{"formula": "amorphous Ga-Zn oxide (Ga:Zn = 5:1)", "case": "O atom (bonded to 3 Ga; 2.60 Å from the defect) at interstitial H (charge -1; as a hydroxyl; nearest metals Ga at 2.4 Å, Ga at 2.5 Å, Ga at 2.6 Å, Ga at 3.1 Å and Ga at 3.2 Å)", "xc": "HSE06 on r²SCAN geometries", "remark": "such values missed their lab check; a learned potential made the glass; metals trap two of the electrons; includes a lasting rearrangement of the glass", "quadrupole coupling C_Q of ¹⁷O [MHz]": 5.64}
{"formula": "a-InGaO (In:Ga = 1:1)", "case": "O atom (bonded to 1 In and 2 Ga; 2.79 Å from the defect) at interstitial H (charge +1; as a hydroxyl; nearest metals Ga at 2.4 Å, Ga at 2.4 Å, In at 2.8 Å, In at 2.9 Å and Ga at 3.0 Å)", "xc": "LAK on r²SCAN geometries", "remark": "such values missed their lab check; a learned potential made the glass; includes a lasting rearrangement of the glass", "quadrupole coupling C_Q of ¹⁷O [MHz]": -4.17}
{"formula": "amorphous Ga2O3", "case": "O atom (bonded to 3 Ga; 2.64 Å from the defect) at an O vacancy (charge +2; the missing O was bonded to 3 Ga; nearest metals Ga at 1.6 Å, Ga at 2.5 Å, Ga at 2.7 Å, Ga at 3.2 Å and Ga at 3.3 Å)", "xc": "LAK on r²SCAN geometries", "remark": "such values missed their lab check; a learned potential made the glass", "quadrupole coupling C_Q of ¹⁷O [MHz]": 6.37}
{"formula": "amorphous InGaZnO_x (In/Ga/Zn molar ratio 1/3/6)", "case": "O atom (bonded to 1 Ga and 3 Zn; 3.82 Å from the defect) at an O vacancy (charge +2; the missing O was bonded to 4 Zn; nearest metals Zn at 2.1 Å, Zn at 2.6 Å, Zn at 2.8 Å, Zn at 2.9 Å and Ga at 3.5 Å)", "xc": "HSE06 on r²SCAN geometries", "remark": "such values missed their lab check; a learned potential made the glass", "quadrupole coupling C_Q of ¹⁷O [MHz]": -1.78}
{"formula": "amorphous InGaZnO4 of low density (4.75 g/cm³)", "case": "O atom (bonded to 1 In, 1 Ga and 1 Zn; 3.84 Å from the defect) at an O vacancy holding one H (charge -1; as H on metal; the missing O was bonded to 2 In, 1 Ga and 1 Zn; nearest metals In at 1.7 Å, Ga at 2.0 Å, In at 2.4 Å, Zn at 2.7 Å and Zn at 3.4 Å)", "xc": "HSE06 on r²SCAN geometries", "remark": "such values missed their lab check; a learned potential made the glass; it may ionize in a larger cell; metals trap two of the electrons, and in HSE06 such forms are almost never as stable as charge +1", "quadrupole coupling C_Q of ¹⁷O [MHz]": 4.92}
{"formula": "amorphous In-Zn oxide (In:Zn = 1:2)", "case": "O atom (bonded to 1 In and 2 Zn; to 1 In and 3 Zn without the defect; 1.68 Å from the defect) at interstitial H (charge -1; as a hydroxyl; nearest metals Zn at 2.2 Å, Zn at 2.4 Å, Zn at 2.5 Å, In at 2.7 Å and In at 2.7 Å)", "xc": "LAK on r²SCAN geometries", "remark": "such values missed their lab check; a learned potential made the glass; metals trap two of the electrons, and in HSE06 such forms are almost never as stable as charge +1; includes a lasting rearrangement of the glass", "quadrupole coupling C_Q of ¹⁷O [MHz]": 3.13}
{"formula": "amorphous In-Zn oxide (In:Zn = 1:3)", "case": "O atom (bonded to 3 In and 1 Zn; 3.82 Å from the defect) at an O vacancy holding one H (charge -1; as H on metal; the missing O was bonded to 1 In and 3 Zn; nearest metals Zn at 1.9 Å, Zn at 2.0 Å, Zn at 2.1 Å, In at 2.2 Å and Zn at 3.1 Å)", "xc": "LAK on r²SCAN geometries", "remark": "such values missed their lab check; a learned potential made the glass; it may ionize in a larger cell; metals trap two of the electrons, and in HSE06 such forms are almost never as stable as charge +1", "quadrupole coupling C_Q of ¹⁷O [MHz]": 2.31}
{"formula": "amorphous InGaZnO_x (In/Ga/Zn molar ratio 5/1/3)", "case": "O atom (bonded to 4 In at 2.11 to 2.49 Å), melt-quench model no. 5, without defects", "xc": "LAK on r²SCAN geometries", "remark": "such values missed their lab check; a learned potential made the glass; the sign means little, as η is near 1", "quadrupole coupling C_Q of ¹⁷O [MHz]": -0.88}
{"formula": "amorphous Ga-Zn oxide (Ga:Zn = 1:2)", "case": "O atom (bonded to 2 Ga and 2 Zn; to 1 Ga and 3 Zn without the defect; 3.72 Å from the defect) at an O vacancy (charge +2; the missing O was bonded to 1 Ga and 3 Zn; nearest metals Zn at 2.1 Å, Zn at 2.3 Å, Zn at 2.5 Å, Ga at 3.1 Å and Zn at 3.3 Å)", "xc": "HSE06 on r²SCAN geometries", "remark": "such values missed their lab check; a learned potential made the glass; includes a lasting rearrangement of the glass", "quadrupole coupling C_Q of ¹⁷O [MHz]": -3.39}
{"formula": "amorphous InGaZnO_x (In/Ga/Zn molar ratio 1/4/1)", "case": "O atom (bonded to 2 Ga and 1 Zn; 3.19 Å from the defect) at an O vacancy holding one H (charge -1; as H on metal; the missing O was bonded to 3 Ga and 1 Zn; nearest metals Ga at 1.5 Å, Ga at 1.8 Å, Zn at 2.2 Å, Ga at 2.4 Å and Zn at 3.4 Å)", "xc": "r2SCAN", "remark": "such values missed their lab check; a learned potential made the glass; it may ionize in a larger cell; metals trap two of the electrons, and in HSE06 such forms are almost never as stable as charge +1", "quadrupole coupling C_Q of ¹⁷O [MHz]": 4.07, "field-gradient asymmetry η": 0.56}
{"formula": "amorphous InGaZnO_x (In/Ga/Zn molar ratio 2/1/1)", "case": "O atom (bonded to 2 In and 1 Ga; 2.02 Å from the defect) at two interstitial H from a split H2 (charge 0; as one H on metal and a hydroxyl; the metals nearest to either H are In at 1.7 Å, Zn at 2.5 Å, Ga at 2.6 Å, In at 2.6 Å and Ga at 3.0 Å)", "xc": "LAK on r²SCAN geometries", "remark": "such values missed their lab check; a learned potential made the glass; the structure isn't a minimum in HSE06", "quadrupole coupling C_Q of ¹⁷O [MHz]": 2.46}
{"formula": "amorphous In-Ga-Zn oxide (In:Ga:Zn = 3:1:1)", "case": "O atom (bonded to 3 In at 2.05 to 2.09 Å), defect-free, quenched sample 6", "xc": "LAK on r²SCAN geometries", "remark": "such values missed their lab check; a learned potential made the glass", "quadrupole coupling C_Q of ¹⁷O [MHz]": 3.50}
{"formula": "a-GaZnO (Ga:Zn = 1:1)", "case": "O atom (bonded to 2 Ga and 1 Zn; 2.61 Å from the defect) at an O vacancy holding one H (charge +1; as H on metal; the missing O was bonded to 2 Ga and 1 Zn; nearest metals Ga at 1.6 Å, Ga at 2.0 Å, Zn at 2.5 Å, Zn at 3.1 Å and Zn at 3.3 Å)", "xc": "LAK on r²SCAN geometries", "remark": "such values missed their lab check; a learned potential made the glass; the sign means little, as η is near 1", "quadrupole coupling C_Q of ¹⁷O [MHz]": 4.50}
{"formula": "amorphous In-Zn oxide (In:Zn = 1:1)", "case": "O atom (bonded to 2 In and 1 Zn; to 3 In and 1 Zn without the defect; 2.12 Å from the defect) at interstitial H (charge +1; as a hydroxyl; nearest metals In at 2.6 Å, In at 2.6 Å, In at 2.8 Å, Zn at 2.9 Å and Zn at 3.1 Å)", "xc": "LAK on r²SCAN geometries", "remark": "such values missed their lab check; a learned potential made the glass", "quadrupole coupling C_Q of ¹⁷O [MHz]": 3.45}
{"formula": "a-InGaO (In:Ga = 1:5)", "case": "O atom (bonded to 1 In and 2 Ga at 1.87 to 2.08 Å), melt-quench model no. 3, without defects", "xc": "r²SCAN with semicore states", "remark": "such values missed their lab check; a learned potential made the glass", "quadrupole coupling C_Q of ¹⁷O [MHz]": 6.32}
{"formula": "amorphous InGaZnO_x (In/Ga/Zn molar ratio 1/3/2)", "case": "O atom (bonded to 2 Ga and 1 Zn; 3.16 Å from the defect) at an O vacancy (charge +2; the missing O was bonded to 2 Ga and 1 Zn; nearest metals Ga at 1.9 Å, Zn at 2.6 Å, Ga at 2.6 Å, Ga at 3.3 Å and Zn at 3.4 Å)", "xc": "HSE06 on r²SCAN geometries", "remark": "such values missed their lab check; a learned potential made the glass", "quadrupole coupling C_Q of ¹⁷O [MHz]": -4.65}
{"formula": "amorphous InGaZnO_x (In/Ga/Zn molar ratio 2/3/1)", "case": "O atom (bonded to 2 In and 1 Ga; 2.68 Å from the defect) at interstitial H (charge +1; as a hydroxyl; nearest metals Ga at 2.4 Å, Ga at 2.7 Å, Ga at 2.7 Å, Ga at 3.4 Å and In at 3.5 Å)", "xc": "HSE06 on r²SCAN geometries", "remark": "such values missed their lab check; a learned potential made the glass", "quadrupole coupling C_Q of ¹⁷O [MHz]": 4.61}
{"formula": "amorphous InGaZnO_x (In/Ga/Zn molar ratio 1/1/2)", "case": "O atom (bonded to 3 In and 1 Zn at 2.09 to 2.15 Å), melt-quench model no. 8, without defects", "xc": "LAK on r²SCAN geometries", "remark": "such values missed their lab check; a learned potential made the glass", "quadrupole coupling C_Q of ¹⁷O [MHz]": 2.64}
{"formula": "amorphous InGaZnO_x (In/Ga/Zn molar ratio 2/1/2)", "case": "O atom (bonded to 2 In and 2 Zn at 1.96 to 2.20 Å), melt-quench model no. 5, without defects", "xc": "LAK on r²SCAN geometries", "remark": "such values missed their lab check; a learned potential made the glass", "quadrupole coupling C_Q of ¹⁷O [MHz]": -2.20}
{"formula": "amorphous In-Ga-Zn oxide (In:Ga:Zn = 2:1:3)", "case": "O atom (bonded to 4 In; 2.79 Å from the defect) at interstitial H (charge -1; as a hydroxyl; nearest metals Zn at 2.5 Å, In at 2.7 Å, Zn at 2.7 Å, Zn at 2.8 Å and In at 3.1 Å)", "xc": "r2SCAN", "remark": "such values missed their lab check; a learned potential made the glass; metals trap two of the electrons, and in HSE06 such forms are almost never as stable as charge +1; includes a lasting rearrangement of the glass", "quadrupole coupling C_Q of ¹⁷O [MHz]": 2.42, "field-gradient asymmetry η": 0.54}
{"formula": "amorphous In-Zn oxide (In:Zn = 1:5)", "case": "O atom (neighbours Zn at 1.89 Å (which has 4 O), Zn at 1.96 Å (4 O), Zn at 2.07 Å (5 O), In at 2.24 Å (6 O); 3.65 Å from the defect) at an O vacancy holding one H (charge -1; as H on metal; the missing O was bonded to 2 In and 2 Zn; nearest metals Zn at 1.8 Å, In at 2.3 Å, In at 2.4 Å, Zn at 2.7 Å and Zn at 3.6 Å)", "xc": "r2SCAN", "remark": "such values missed their lab check; a learned potential made the glass; it may ionize in a larger cell; metals trap two of the electrons, and in HSE06 such forms are almost never as stable as charge +1", "quadrupole coupling C_Q of ¹⁷O [MHz]": -2.84, "field-gradient asymmetry η": 0.52}
{"formula": "a-InGaO (In:Ga = 3:1)", "case": "O atom (bonded to 2 In and 1 Ga at 1.86 to 2.20 Å), melt-quench model no. 7, without defects", "xc": "LAK on r²SCAN geometries", "remark": "such values missed their lab check; a learned potential made the glass", "quadrupole coupling C_Q of ¹⁷O [MHz]": 5.04}
{"formula": "amorphous InGaZnO_x (In/Ga/Zn molar ratio 5/1/6)", "case": "O atom (bonded to 3 In and 1 Zn at 2.01 to 2.22 Å), melt-quench model no. 7, without defects", "xc": "LAK on r²SCAN geometries", "remark": "such values missed their lab check; a learned potential made the glass", "quadrupole coupling C_Q of ¹⁷O [MHz]": 1.50}
{"formula": "amorphous Ga-Zn oxide (Ga:Zn = 1:5)", "case": "O atom (bonded to 1 Ga and 3 Zn; 2.63 Å from the defect) at an O vacancy with one H 2.1 Å away (charge -1; as H on metal; the missing O was bonded to 1 Ga and 2 Zn; the metals nearest to the vacant site are Ga at 1.4 Å, Zn at 1.7 Å, Zn at 1.7 Å, Zn at 2.9 Å and Ga at 3.2 Å)", "xc": "LAK on r²SCAN geometries", "remark": "such values missed their lab check; a learned potential made the glass; metals trap two of the electrons, and in HSE06 such forms are almost never as stable as charge +1", "quadrupole coupling C_Q of ¹⁷O [MHz]": -3.47}